DFT results

lutetium gallium aluminum oxide Lu$_2$GaAlO$_6$ in R3; r2SCAN; volume 10.6 Å³/atom